Computed values

unmodified nickel (111), ordered monolayer of the sulfonic acid C8H18O3S (R-SO3H → RSO3* + ½ H2, R = octyl), 3.21 molecules per nm², 1 per cell; BEEF-vdW on rev-vdW-DF2 geometries (remark: not checked against measurements; uncertain by about 0.2 μB); coating-induced spin moment change of the ferromagnetic slab: 0.2 μB per molecule